DFT results

* NaAgH2O2 (space group Pm, No. 6): GGA-PBEsol formation energy -0.9 eV/atom